DFT results

With r2SCAN meta-GGA, we obtain for W2Si3 (tungsten silicide) (I4/mmm, no. 139) a N(E) within ~0.2 eV of EF of 0.537 states/eV per atom, a direction-averaged Drude plasma frequency of 5.380 eV, a bare in-plane plasma frequency ωp,ab of 5.600 eV, a ħω_p,c of 4.910 eV, a ⟨ρλ⟩ (orientational average) of 9.578 10⁻¹⁶ Ω m² and a resistivity–mean free path product in the basal plane of 8.644 10⁻¹⁶ Ω m².